DFT results

Hg3BeSe2Te2 [Pmm2, #25] by HSEsol -> calculated band gap Eg 0.5 eV
TaMo5 [P2/m, #10], -2% uniaxial strain along [100] by r2SCAN -> mean density of states in a window of roughly ±0.2 eV centred on EF 0.473 states/eV per atom, E(ε) − E(0) 5.847 meV/atom, uniaxial tensile stress (negative in compression) -5.939 GPa